## Pt2PbBi in P-6m2, (11-20) surface
RPBE results
adsorption energy of O by RPBE: 1.68 eV
adsorption energy of OOH by RPBE: 3.91 eV
adsorption energy of O less that of OOH by RPBE: -2.23 eV

## PuNi3-type PrNi3 (0001)
RPBE results
adsorption energy of O by RPBE: -0.96 eV

## VNi5 in P2/m, (001) surface
RPBE results
adsorption energy of O by RPBE: 0.27 eV
adsorption energy of CO by RPBE: -1.39 eV
adsorption energy of O less that of CO by RPBE: 1.67 eV

## Rh3In5AlTe (100) in Fmm2, orthorhombic
RPBE results
adsorption energy of O by RPBE: 0.01 eV
adsorption energy of CO by RPBE: -1.42 eV
adsorption energy of O less that of CO by RPBE: 1.42 eV

## V3Ni10Si (001) in C2/m, monoclinic
RPBE results
adsorption energy of O by RPBE: 0.11 eV
adsorption energy of CO by RPBE: -1.09 eV
adsorption energy of O less that of CO by RPBE: 1.20 eV

## BaRhPdInSn (112) in P4/nmm, tetragonal
RPBE results
adsorption energy of O by RPBE: 0.06 eV
adsorption energy of CO by RPBE: -1.55 eV
adsorption energy of O less that of CO by RPBE: 1.61 eV

## PtAg3 (10-10) in P63/mmc, hexagonal
RPBE results
adsorption energy of O by RPBE: 2.00 eV
adsorption energy of OH by RPBE: 0.86 eV
adsorption energy of O less that of OH by RPBE: 1.14 eV

## BiPd2Te2 in P63/mmc, (0001) surface
RPBE results
adsorption energy of O by RPBE: 2.24 eV
adsorption energy of OH by RPBE: 1.21 eV
adsorption energy of O less that of OH by RPBE: 1.03 eV